First-principles data

We ran r2SCAN ΔSCF on HSE06+D3(BJ) geometries on an S atom (bonded to 1 O at 1.57 Å and 3 Mo at 2.36 to 2.38 Å; 1.6 Å from the defect's centre; 1.2 Å into the monolayer MoS2 from the interface) at an O dangling bond (backed by one Si) (charge +1; 0.3 Å into the amorphous SiO2 from the interface) in a stack of a-SiO2 on monolayer MoS2 (remark: atoms' shifts narrowly missed their lab check; one small model of the interface; atoms move off their sites) and found that its S 2p core-level shift (CLS) referenced to the same atom in the defect-free cell is 3.21 eV.